[LDA] tetragonal PbSrSSe (P4/mmm, tetragonal): E_f = -1.38 eV atom⁻¹
[WC] Na3BiSe4 (I-42m) (remark: doubtful: it includes the strain energy of another functional's geometry): E_f = -0.54 eV atom⁻¹
[optB86b-vdW] ZrPdP (P-62m) (remark: doubtful: it includes the strain energy of another functional's geometry): E_f = -1.11 eV atom⁻¹
[r2SCAN] monoclinic SnPbZnMgTe4 (P2/m, monoclinic): E_f = -0.46 eV atom⁻¹
[SOGGA11] orthorhombic CuAuIrTi (Pmmm, orthorhombic): E_f = -0.36 eV atom⁻¹
[BEEF-vdW] hexagonal Li2Ti (P6/mmm, hexagonal): E_f = 0.35 eV atom⁻¹
[BEEF-vdW] orthorhombic NbHf3C2N2 (Pmm2, orthorhombic): E_f = -1.28 eV atom⁻¹
[PET-OMAD-S+D3(BJ) (machine-learned potential)] InPS3Se (P1): E_f = -0.40 eV atom⁻¹
[SCAN] hexagonal AlNi2Mo (P6_3/mmc, hexagonal) (remark: doubtful: it includes the strain energy of another functional's geometry): E_f = -0.24 eV atom⁻¹
[r2SCAN] trigonal LaLi2AgP2 (P-3m1, trigonal): E_f = -0.93 eV atom⁻¹
[r²SCAN+SOC] Ti2TaAlC2 (P63mc): E_f = -0.88 eV atom⁻¹
[HSE06] hexagonal Ni6TiHf (P-6m2, hexagonal): E_f = -0.42 eV atom⁻¹
[PET-OMAD-S (machine-learned potential)] orthorhombic Li5NI2 (Immm, orthorhombic): E_f = -0.91 eV atom⁻¹
[r²SCAN+SOC] rhombohedral Zn4LiAu2 (R-3m, rhombohedral): E_f = -0.31 eV atom⁻¹
[SevenNet-l3i5 (machine-learned potential)] rhombohedral TaAgF6 (R-3m, rhombohedral): E_f = -2.75 eV atom⁻¹
[MACE-MPA-0 (machine-learned potential)] cubic RuRh (Pm-3m, cubic): E_f = 0.51 eV atom⁻¹